formula	space group	system	functional	average DOS within approximately ±0.4 eV of the Fermi level [states/eV per atom]
Pd4Al	P213	Ni substituting for Pd (site 1 of 2), 6.25% Ni	HSE12	0.300
PdNiCuIn2	P3m1	silver-on-palladium substitution (next to 4 Cu, 4 In and 3 Ni), 16.7% Ag-doped	r2SCAN+rVV10	0.456